DFT results

Pd₂IrSb₆ [P3̄1m, No. 162] was studied in DFT (r2SCAN), where its E_f equals -0.28 eV per atom.
Within r²SCAN+rVV10, YAgSn2Se4 [P2/m] is found to have an E_f of -0.87 eV per atom.